clean W(110), surface W atom (bonded to 10 W, and to 2 N of the adsorbate; level with the adsorbate-free surface's top heavy atom; one of 2 alike) beside intact adsorbed N2, 0.88 nm⁻² coverage | r2SCAN+rVV10 | shortest bond length W-W 2.68 Å | longest bond length W-W 3.29 Å | bond length W-N (to the adsorbate) 2.21 Å